Calculated properties

Q: What does DFT (r2SCAN) give for Mo_Zn in sphalerite (ZnS)?
A: The QTAIM charge of the Mo atom with the defect in the +2 charge state is 1.53 e and the QTAIM charge of the Mo atom with the defect in the -2 charge state is 0.82 e.